DFT results

defect complex V_O + 2 H near the heterointerface of an amorphous ZrO₂ film on amorphous Al₂O₃, 0.1 Å into the amorphous Al2O3 from interface 1 / r2SCAN (remark: one site in one model; the defect moves or rebonds away from this site; a lower structure may be missing; the passivant doesn't stay bonded at the defect; its depth differs with its charge; not checked against measurements) / E_bind (>0 if bound) with respect to 2 separate H_i at 5.8 Å inside a-ZrO₂, EF at the a-ZrO₂ valence-band maximum -1.65 eV / binding energy relative to 2 separated H interstitials 5.8 Å deep in amorphous ZrO₂ (positive for binding), with the Fermi level at the a-ZrO₂ midgap -1.65 eV